Calculated properties

Task: estimate the r2SCAN+rVV10 result for Cmcm CaTi2O4(001) on F-43m GaN(100).
Answer: minimum atom–atom distance between film and substrate 1.76 Å and interface dipole barrier -3.99 eV